rev-vdW-DF2 gives atomic Cl adsorbed on bare W(110) (coverage 0.88 per nm²) a shortest Cl-W bond length between adsorbate and surface of 2.48 Å.